DFT results

Formula & Symmetry & Theory & Remark & Pugh's ratio B/G & Longitudinal wave velocity [km/s] & Shear sound velocity [km/s] & Average acoustic velocity [km/s] & Debye temp. [K] & Minimum lattice thermal conductivity κ_min [W/(m K)] \\
\hline
tetragonal In4Pd2Rh & #139 & r2SCAN meta-GGA & metallic, and in good metals electrons carry most of the heat & 3.22 & 4.22 & 1.98 & 2.23 & 248 & 0.64 \\
Y2VO5 & C2/c & r2SCAN+U & - & 1.92 & 5.96 & 3.30 & 3.68 & 454 & 1.2 \\
Zr4GaGe & I422 & r2SCAN meta-GGA & metallic, and in good metals electrons carry most of the heat & 1.54 & 5.65 & 3.34 & 3.70 & 404 & 0.93 \\
ZnInGeAs3 & Cm & r2SCAN+rVV10 & - & 1.83 & 4.59 & 2.58 & 2.87 & 295 & 0.65 \\
tetragonal Al2AuPtSr & #129 & r2SCAN meta-GGA & metallic, and in good metals electrons carry most of the heat & 4.00 & 3.82 & 1.65 & 1.87 & 203 & 0.53 \\
monoclinic AlGaS3 & #9 & r2SCAN meta-GGA & - & 1.41 & 4.95 & 2.99 & 3.30 & 351 & 0.78 \\
monoclinic Lu5O12Ru2 & #12 & r2SCAN meta-GGA & - & 2.16 & 5.74 & 3.07 & 3.43 & 442 & 1.2 \\
monoclinic MgO8Zn7 & #8 & r2SCAN meta-GGA & - & 3.41 & 6.17 & 2.83 & 3.19 & 417 & 1.3 \\
tetragonal Ni4Pt5W & #123 & r2SCAN meta-GGA & metallic, and in good metals electrons carry most of the heat & 2.25 & 4.76 & 2.51 & 2.81 & 351 & 0.96 \\
monoclinic In5Rh2 & #12 & r2SCAN meta-GGA & metallic, and in good metals electrons carry most of the heat & 2.83 & 3.91 & 1.92 & 2.15 & 235 & 0.58 \\
tetragonal Al3Co & #136 & r2SCAN meta-GGA & metallic, and in good metals electrons carry most of the heat & 1.51 & 7.64 & 4.53 & 5.01 & 606 & 1.5 \\
orthorhombic HfRhZr & #63 & r2SCAN meta-GGA & metallic, and in good metals electrons carry most of the heat & 2.49 & 4.57 & 2.34 & 2.62 & 293 & 0.72 \\
La3Pd3Zn8 & Immm & r2SCAN meta-GGA & metallic, and in good metals electrons carry most of the heat & 2.69 & 3.93 & 1.96 & 2.20 & 245 & 0.61 \\
orthorhombic La3Mg4Sr & #47 & r2SCAN meta-GGA & metallic, and in good metals electrons carry most of the heat & 1.61 & 3.82 & 2.22 & 2.47 & 230 & 0.45 \\
NbCu2Zn & P4/mmm & r2SCAN meta-GGA & metallic, and in good metals electrons carry most of the heat & 3.02 & 5.02 & 2.41 & 2.71 & 338 & 0.96 \\
monoclinic Fe2La5 & #15 & r2SCAN meta-GGA & metallic, and in good metals electrons carry most of the heat & 2.35 & 2.69 & 1.40 & 1.57 & 151 & 0.32 \\
orthorhombic Ag5SrTe4 & #71 & r2SCAN+rVV10 & metallic, and in good metals electrons carry most of the heat & 5.56 & 2.82 & 1.07 & 1.22 & 120 & 0.30 \\
monoclinic As4HfSc2Y & #10 & r2SCAN meta-GGA & metallic, and in good metals electrons carry most of the heat & 1.47 & 5.40 & 3.22 & 3.57 & 384 & 0.86 \\
rhombohedral HoKS2 & #166 & r2SCAN+rVV10 & - & 1.53 & 4.64 & 2.74 & 3.04 & 309 & 0.66 \\
tetragonal Cu4HfS4 & #121 & r2SCAN meta-GGA & - & 2.20 & 4.75 & 2.53 & 2.82 & 320 & 0.79 \\
Sn3AsTeS & P21/m & r2SCAN+rVV10 & metallic, and in good metals electrons carry most of the heat & 2.44 & 2.99 & 1.54 & 1.72 & 164 & 0.34 \\
monoclinic Al3Mg2Pt2 & #12 & r2SCAN meta-GGA & metallic, and in good metals electrons carry most of the heat & 1.78 & 5.07 & 2.87 & 3.20 & 369 & 0.91 \\
monoclinic CoMgSc3 & #11 & r2SCAN meta-GGA & metallic, and in good metals electrons carry most of the heat & 2.30 & 5.03 & 2.64 & 2.95 & 316 & 0.74 \\
tetragonal SnTiV & #139 & r2SCAN meta-GGA & metallic, and in good metals electrons carry most of the heat & 2.85 & 4.83 & 2.36 & 2.65 & 301 & 0.77 \\